Calculated properties

HSE06 hybrid DFT predicts that the Sc–Y complex (ScHf–YHf) in HfZrO$_{4}$ (Pc, no. 7) (polar orthorhombic phase, Hf and Zr in alternate (001) planes, charge -1, spin 1/2, about C1 symmetry, nucleus: Hf with 7 O at 2.08 to 2.23 Å, 3.58 Å from the atom with the most spin) (remark: this charge is never the stable one; the isotropic part lacks core polarization) has a principal ¹⁷⁷Hf hyperfine value (smallest in size) of -12.3 MHz, a principal ¹⁷⁷Hf hyperfine value (middle in size) of -12.7 MHz and a principal ¹⁷⁷Hf hyperfine value (largest in size) of -13.4 MHz.
HSE06 hybrid DFT gives the Hf–Si complex (HfAl–SiAl) in corundum (Al$_{2}$O$_{3}$) (charge +1, spin 1/2, about C3 symmetry, nucleus: Hf with 6 O at 2.04 to 2.07 Å, part of the defect, 2.7 Å from the atom with the most spin) (remark: this charge is never the stable one; the isotropic part lacks core polarization) a principal ¹⁷⁷Hf hyperfine value (smallest in size) of -3.87 MHz, a principal ¹⁷⁷Hf hyperfine value (middle in size) of -3.87 MHz and a principal ¹⁷⁷Hf hyperfine value (largest in size) of 8.64 MHz.
HSE06 hybrid DFT predicts that Hf on Zr's site next to Nb on Zr's site in monoclinic ZrO2 (P21/c) (charge -1, spin 1, about C1 symmetry, nucleus: Hf with 7 O at 2.06 to 2.25 Å, part of the defect, 4.06 Å from the atom with the most spin) (remark: hardly checked against measurements for such a metal; the isotropic part lacks core polarization) has a principal ¹⁷⁷Hf hyperfine value (smallest in size) of 2.18 MHz, a principal ¹⁷⁷Hf hyperfine value (middle in size) of 2.21 MHz and a principal ¹⁷⁷Hf hyperfine value (largest in size) of 2.99 MHz.
HSE06 hybrid DFT gives the Lu–S complex (LuHf–SO) in monoclinic HfO$_{2}$ (charge 0, spin 1/2, on the O site with 3 Hf at a mean 2.08 Å, about C1 symmetry, nucleus: Hf with 6 O at 2.07 to 2.19 Å and 1 S at 2.46 Å, 2.46 Å from the atom with the most spin) (remark: this charge is never the stable one; the isotropic part lacks core polarization) a principal ¹⁷⁷Hf hyperfine value (smallest in size) of -12.7 MHz, a principal ¹⁷⁷Hf hyperfine value (middle in size) of -13.2 MHz and a principal ¹⁷⁷Hf hyperfine value (largest in size) of -15.1 MHz.
HSE06 hybrid DFT gives La at the Hf position (LaHf) in HfSiO$_{4}$ (I4$_{1}$/amd, no. 141) (charge 0, spin 1/2, about C1 symmetry, nucleus: Hf with 8 O at 2.03 to 2.30 Å, 2.09 Å from the atom with the most spin) (remark: the defect's images may have set the spin's place; the isotropic part lacks core polarization) a principal ¹⁷⁷Hf hyperfine value (smallest in size) of -16.7 MHz, a principal ¹⁷⁷Hf hyperfine value (middle in size) of -17.6 MHz and a principal ¹⁷⁷Hf hyperfine value (largest in size) of -18.9 MHz.
HSE06 hybrid DFT predicts that the Hf–vacancy complex (HfLa–VO) in A-La$_{2}$O$_{3}$ (charge -2, spin 3/2, on the O site with 4 La at a mean 2.39 Å, about C3v symmetry, nucleus: Hf with 3 O at 2.02 Å, part of the defect, 3.41 Å from the atom with the most spin) (remark: hardly checked against measurements for such a metal; the ground state is unsure; the isotropic part lacks core polarization) has a principal ¹⁷⁷Hf hyperfine value (smallest in size) of -83.0 MHz, a principal ¹⁷⁷Hf hyperfine value (middle in size) of -87.8 MHz and a principal ¹⁷⁷Hf hyperfine value (largest in size) of -87.8 MHz.
HSE06 hybrid DFT gives the F–Hf complex (FO–HfY) in cubic Y$_{2}$O$_{3}$ (Ia$\bar{3}$, no. 206) (charge -1, spin 1/2, on the Y site with 6 O at a mean 2.28 Å, about C1 symmetry, nucleus: Hf with 5 O at 2.05 to 2.43 Å, part of the defect, 3.96 Å from the atom with the most spin) (remark: hardly checked against measurements for such a metal; the isotropic part lacks core polarization) a principal ¹⁷⁷Hf hyperfine value (smallest in size) of 0.28 MHz, a principal ¹⁷⁷Hf hyperfine value (middle in size) of 0.45 MHz and a principal ¹⁷⁷Hf hyperfine value (largest in size) of 0.91 MHz.